Q: What does HSE06 give for wurtzite AlN with Er on 50% of the cation sites (stress-free, one quasi-random Al24Er24N48 cell, single domain) (remark: the same calculation in r2SCAN+rVV10 missed its lab check)?
A: The d33 is 34.0 pm/V, the d31 is -13.8 pm/V, the d15 is -2.8 pm/V and the effective piezoelectric coefficient d33,f of a clamped film along c is 15.10 pm/V.

Q: What does r2SCAN+rVV10 give for Sc,Nb-codoped polar orthorhombic HfO2 (Pca2₁) with 12.5% Sc and 12.5% Nb on the cation sites (stress-free, one quasi-random Hf24Sc4Nb4O64 cell, single domain, axis 1 the long one and 3 along the polarization as counted from fluorite) (remark: not checked against measurements)?
A: The d33 is -1.8 pm/V, the d31 is -4.1 pm/V, the d32 is -2.2 pm/V, the d15 is -3.7 pm/V, the d24 is 7.4 pm/V and the effective piezoelectric coefficient d33,f of a clamped film along c is -3.62 pm/V.

Q: What does r2SCAN+rVV10 give for polar orthorhombic (Pca21) ZrO2 with La on 3.12% of the cation sites and Cl on 1.56% of the anion sites (stress-free, one quasi-random Zr31LaO63Cl cell, single domain, axis 1 the long one and 3 along the polarization as counted from fluorite) (remark: not checked against measurements)?
A: The d33 is -2.7 pm/V, the d31 is -3.2 pm/V, the d32 is -3.2 pm/V, the d15 is -3.5 pm/V, the d24 is 7.9 pm/V and the effective piezoelectric coefficient d33,f of a clamped film along c is -4.64 pm/V.

Q: What does PBEsol give for polar orthorhombic (Pca21) Hf0.5Zr0.5O2 with Fe on 6.25% of the cation sites and compensating vacancies on 1.56% of the O sites (stress-free, one quasi-random Hf15Zr15Fe2O63 cell, single domain, axis 1 the long one and 3 along the polarization as counted from fluorite) (remark: not checked against measurements)?
A: The d33 is -2.6 pm/V, the d31 is -5.3 pm/V, the d32 is -2.9 pm/V, the d15 is -4.4 pm/V, the d24 is 8.9 pm/V and the effective piezoelectric coefficient d33,f of a clamped film along c is -4.88 pm/V.

Task: estimate the PBEsol result for wurtzite GaN with substitutional Mg (2.08% of cations) and substitutional O (2.08% of anions) (stress-free, one quasi-random Ga47MgN47O cell, single domain) (remark: the same calculation in r2SCAN+rVV10 missed its lab check).
Answer: d33 2.8 pm/V, d31 -1.5 pm/V, d15 -3.3 pm/V and effective piezoelectric coefficient d33,f of a clamped film along c 2.07 pm/V

Q: What does PBEsol give for Ga,Nb-codoped polar orthorhombic ZrO2 (Pca2₁) with 6.25% Ga and 6.25% Nb on the cation sites (stress-free, one quasi-random Zr28Ga2Nb2O64 cell, single domain, axis 1 the long one and 3 along the polarization as counted from fluorite) (remark: not checked against measurements)?
A: The d33 is -2.3 pm/V, the d31 is -5.3 pm/V, the d32 is -3.3 pm/V, the d15 is -4.9 pm/V, the d24 is 13.0 pm/V and the effective piezoelectric coefficient d33,f of a clamped film along c is -4.78 pm/V.

Q: What does LDA give for (Be, Ge)-codoped w-AlN with Be on 16.7% and Ge on 16.7% of cation sites (stress-free, one quasi-random Al32Be8Ge8N48 cell, single domain) (remark: the same calculation in r2SCAN+rVV10 missed its lab check)?
A: The d33 is 4.6 pm/V, the d31 is -1.9 pm/V, the d15 is -2.7 pm/V and the effective piezoelectric coefficient d33,f of a clamped film along c is 3.51 pm/V.

Task: estimate the r2SCAN+rVV10 result for ZnO in the wurtzite structure with 2.08% of its O atoms removed without charge compensation (stress-free, Zn48O47 cell, single domain) (remark: not checked against measurements; may be wrong, to judge by measurements).
Answer: d33 12.0 pm/V, d31 -6.0 pm/V, d15 -13.4 pm/V and effective piezoelectric coefficient d33,f of a clamped film along c 5.85 pm/V

Task: estimate the LDA result for (Zn, Ta)-codoped w-AlN with Zn on 4.17% and Ta on 2.08% of cation sites (stress-free, one quasi-random Al45Zn2TaN48 cell, single domain) (remark: the same calculation in r2SCAN+rVV10 missed its lab check).
Answer: d33 6.6 pm/V, d31 -2.7 pm/V, d15 -3.3 pm/V and effective piezoelectric coefficient d33,f of a clamped film along c 4.84 pm/V

Task: estimate the r2SCAN result for wurtzite Al0.83Sc0.17N doped with 12.5% Lu on the cation sites (stress-free, one quasi-random Al34Sc8Lu6N48 cell, single domain) (remark: the same calculation in r2SCAN+rVV10 missed its lab check).
Answer: d33 16.4 pm/V, d31 -6.2 pm/V, d15 -2.5 pm/V and effective piezoelectric coefficient d33,f of a clamped film along c 9.56 pm/V

Task: estimate the LDA result for (Li, Al)-codoped w-ZnO with Li on 8.33% and Al on 8.33% of cation sites (stress-free, one quasi-random Zn40Li4Al4O48 cell, single domain) (remark: the same calculation in r2SCAN+rVV10 missed its lab check).
Answer: d33 12.5 pm/V, d31 -6.1 pm/V, d15 -13.1 pm/V and effective piezoelectric coefficient d33,f of a clamped film along c 6.17 pm/V

Task: estimate the r2SCAN result for wurtzite BeO doped with 16.7% Mg on the cation sites (stress-free, one quasi-random Be40Mg8O48 cell, single domain) (remark: not checked against measurements).
Answer: d33 3.7 pm/V, d31 -1.6 pm/V, d15 -1.1 pm/V and effective piezoelectric coefficient d33,f of a clamped film along c 2.68 pm/V

Q: What does LDA give for (Mg, Hf)-codoped w-Al0.67Sc0.33N with Mg on 4.17% and Hf on 4.17% of cation sites (stress-free, one quasi-random Al28Sc16Hf2Mg2N48 cell, single domain) (remark: the same calculation in r2SCAN+rVV10 missed its lab check)?
A: The d33 is 56.4 pm/V, the d31 is -19.7 pm/V, the d15 is -2.3 pm/V and the effective piezoelectric coefficient d33,f of a clamped film along c is 20.40 pm/V.

Task: estimate the PBEsol result for (Mg, Sn)-codoped w-AlN with Mg on 8.33% and Sn on 8.33% of cation sites (stress-free, one quasi-random Al40Mg4Sn4N48 cell, single domain) (remark: the same calculation in r2SCAN+rVV10 missed its lab check).
Answer: d33 7.5 pm/V, d31 -3.1 pm/V, d15 -3.9 pm/V and effective piezoelectric coefficient d33,f of a clamped film along c 5.43 pm/V

Q: What does HSE06 give for (Li, Ti)-codoped w-GaN with Li on 2.08% and Ti on 4.17% of cation sites (stress-free, one quasi-random Ga45Ti2LiN48 cell, single domain) (remark: the same calculation in r2SCAN+rVV10 missed its lab check)?
A: The d33 is 2.9 pm/V, the d31 is -1.4 pm/V, the d15 is -2.8 pm/V and the effective piezoelectric coefficient d33,f of a clamped film along c is 2.14 pm/V.

Q: What does r2SCAN give for orthorhombic Pca2_1 ZrO2 with Ga and Sc on 6.25% and 6.25% of the cation sites and compensating V_O on 3.12% of the O sites (stress-free, one quasi-random Zr28Ga2Sc2O62 cell, single domain, axis 1 the long one and 3 along the polarization as counted from fluorite) (remark: not checked against measurements; the polar phase is strongly distorted; uncertain, as one strain is very soft; functionals disagree widely)?
A: The d33 is -1.7 pm/V.

Task: estimate the r2SCAN+rVV10 result for orthorhombic Pca2_1 ZrO2 with Y and Ge on 12.5% and 6.25% of the cation sites and compensating V_O on 3.12% of the O sites (stress-free, one quasi-random Zr26Y4Ge2O62 cell, single domain, axis 1 the long one and 3 along the polarization as counted from fluorite) (remark: not checked against measurements; the polar phase is strongly distorted; functionals disagree widely).
Answer: d33 -2.9 pm/V and effective piezoelectric coefficient d33,f of a clamped film along c -1.88 pm/V

Q: What does r2SCAN+rVV10 give for wurtzite Al0.67Sc0.33N doped with Zn on 6.25% of cation sites and charge-compensated by vacancies on 2.08% of the N sites (stress-free, one quasi-random Al29Sc16Zn3N47 cell, single domain) (remark: this method missed its lab check)?
A: The d33 is 23.6 pm/V, the d31 is -8.5 pm/V, the d15 is -2.9 pm/V and the effective piezoelectric coefficient d33,f of a clamped film along c is 12.79 pm/V.

Task: estimate the LDA result for (Ca, Ta)-codoped w-GaN with Ca on 16.7% and Ta on 8.33% of cation sites (stress-free, one quasi-random Ga36Ca8Ta4N48 cell, single domain) (remark: the same calculation in r2SCAN+rVV10 missed its lab check).
Answer: d33 7.5 pm/V, d31 -3.3 pm/V, d15 -5.1 pm/V and effective piezoelectric coefficient d33,f of a clamped film along c 4.60 pm/V

Task: estimate the r2SCAN+rVV10 result for wurtzite Ga0.75Sc0.25N doped with 12.5% Lu on the cation sites (stress-free, one quasi-random Ga30Sc12Lu6N48 cell, single domain) (remark: this method missed its lab check).
Answer: d33 21.3 pm/V, d31 -8.0 pm/V, d15 -3.0 pm/V and effective piezoelectric coefficient d33,f of a clamped film along c 11.24 pm/V

Q: What does LDA give for (Zn, Sn)-codoped w-GaN with Zn on 16.7% and Sn on 16.7% of cation sites (stress-free, one quasi-random Ga32Zn8Sn8N48 cell, single domain) (remark: the same calculation in r2SCAN+rVV10 missed its lab check; the gap is narrow, which makes responses unsure)?
A: The d33 is 4.0 pm/V, the d31 is -2.0 pm/V, the d15 is -4.4 pm/V and the effective piezoelectric coefficient d33,f of a clamped film along c is 2.79 pm/V.

Task: estimate the r2SCAN+rVV10 result for 25% Zr-substituted polar orthorhombic HfO2 (Pca21) with layer-by-layer dopant filling of adjacent cation planes normal to b (stress-free, Hf24Zr8O64 cell, single domain, axis 1 the long one and 3 along the polarization as counted from fluorite) (remark: not checked against measurements).
Answer: d33 -2.3 pm/V, d31 -2.4 pm/V, d32 -2.1 pm/V, d15 -2.4 pm/V, d24 6.9 pm/V and effective piezoelectric coefficient d33,f of a clamped film along c -3.69 pm/V

Q: What does HSE06 give for Gd,Nb-codoped polar orthorhombic ZrO2 (Pca2₁) with 6.25% Gd and 6.25% Nb on the cation sites (stress-free, one quasi-random Zr28Gd2Nb2O64 cell, single domain, axis 1 the long one and 3 along the polarization as counted from fluorite) (remark: not checked against measurements)?
A: The d33 is -1.9 pm/V, the d31 is -6.0 pm/V, the d32 is -2.5 pm/V, the d15 is -4.8 pm/V, the d24 is 8.5 pm/V and the effective piezoelectric coefficient d33,f of a clamped film along c is -4.13 pm/V.

Task: estimate the r2SCAN+rVV10 result for (Zn, Zr)-codoped w-GaN with Zn on 8.33% and Zr on 8.33% of cation sites (stress-free, one quasi-random Ga40Zn4Zr4N48 cell, single domain) (remark: this method missed its lab check).
Answer: d33 5.1 pm/V, d31 -2.3 pm/V, d15 -3.6 pm/V and effective piezoelectric coefficient d33,f of a clamped film along c 3.59 pm/V

Q: What does r2SCAN+rVV10 give for wurtzite Ga0.75Sc0.25N doped with 16.7% In on the cation sites (stress-free, one quasi-random Ga28Sc12In8N48 cell, single domain) (remark: this method missed its lab check)?
A: The d33 is 10.1 pm/V, the d31 is -4.2 pm/V, the d15 is -4.2 pm/V and the effective piezoelectric coefficient d33,f of a clamped film along c is 6.07 pm/V.

Q: What does r2SCAN+rVV10 give for cation–anion codoped Pca2₁ HfO2 (La on 6.25% of cation sites, F on 3.12% of anion sites) (stress-free, one quasi-random Hf30La2O62F2 cell, single domain, axis 1 the long one and 3 along the polarization as counted from fluorite) (remark: not checked against measurements)?
A: The d33 is -2.4 pm/V, the d31 is -3.4 pm/V, the d32 is -1.2 pm/V, the d15 is -3.0 pm/V, the d24 is 7.5 pm/V and the effective piezoelectric coefficient d33,f of a clamped film along c is -3.81 pm/V.

Task: estimate the HSE06 result for wurtzite AlN doped with 12.5% B on the cation sites (stress-free, one quasi-random Al42B6N48 cell, single domain) (remark: the same calculation in r2SCAN+rVV10 missed its lab check).
Answer: d33 4.4 pm/V, d31 -1.8 pm/V, d15 -1.6 pm/V and effective piezoelectric coefficient d33,f of a clamped film along c 3.34 pm/V

Q: What does HSE06 give for w-AlN:In with In at 25% of cation sites, filling adjacent (0001) cation layers successively (stress-free, Al36In12N48 cell, single domain) (remark: the same calculation in r2SCAN+rVV10 missed its lab check)?
A: The d33 is 4.4 pm/V, the d31 is -2.1 pm/V, the d15 is -4.7 pm/V and the effective piezoelectric coefficient d33,f of a clamped film along c is 3.23 pm/V.

Q: What does r2SCAN give for polar orthorhombic (Pca21) ZrO2 with Ni on 9.38% of the cation sites and compensating vacancies on 4.69% of the O sites (stress-free, one quasi-random Zr29Ni3O61 cell, single domain, axis 1 the long one and 3 along the polarization as counted from fluorite) (remark: not checked against measurements)?
A: The d33 is -0.7 pm/V, the d31 is 1.9 pm/V, the d32 is -4.2 pm/V, the d15 is 2.5 pm/V, the d24 is 15.3 pm/V and the effective piezoelectric coefficient d33,f of a clamped film along c is -1.71 pm/V.

Q: What does r2SCAN give for wurtzite AlN with Be on 8.33% of the cation sites and Sn on 8.33% of the cation sites (stress-free, one quasi-random Al40Be4Sn4N48 cell, single domain) (remark: the same calculation in r2SCAN+rVV10 missed its lab check)?
A: The d33 is 5.7 pm/V, the d31 is -2.3 pm/V, the d15 is -2.5 pm/V and the effective piezoelectric coefficient d33,f of a clamped film along c is 4.37 pm/V.

Q: What does r2SCAN give for polar orthorhombic Hf0.5Zr0.5O2 with Ce substituting for 12.5% of the cations (stress-free, one quasi-random Hf14Zr14Ce4O64 cell, single domain, axis 1 the long one and 3 along the polarization as counted from fluorite) (remark: not checked against measurements)?
A: The d33 is -2.1 pm/V, the d31 is -3.6 pm/V, the d32 is -2.0 pm/V, the d15 is -3.0 pm/V, the d24 is 7.9 pm/V and the effective piezoelectric coefficient d33,f of a clamped film along c is -3.89 pm/V.

Q: What does r2SCAN give for w-AlN:La with La at 8.33% of cation sites, filling adjacent (0001) cation layers successively (stress-free, Al44La4N48 cell, single domain) (remark: the same calculation in r2SCAN+rVV10 missed its lab check)?
A: The d33 is 6.5 pm/V, the d31 is -2.6 pm/V, the d15 is -5.5 pm/V and the effective piezoelectric coefficient d33,f of a clamped film along c is 4.76 pm/V.